| Formula | System | Theory | Remark | Stable charge with the Fermi level at the VBM of orthorhombic Hf0.5Zr0.5O2 [e] | Stable charge with the Fermi level at the CBM of orthorhombic Hf0.5Zr0.5O2 [e] |
|---|---|---|---|---|---|
| O vacancy in the interfacial region of orthorhombic Hf₀.₅Zr₀.₅O₂(100) on amorphous SiO₂ | depth 3.0 Å into o-Hf₀.₅Zr₀.₅O₂ measured from interface 1, 2 Hf + 2 Zr coordination | TASK | one site in one model; shallow levels aren't counted; a nearby site is lower; a lower state of another sort isn't counted | 2 | -2 |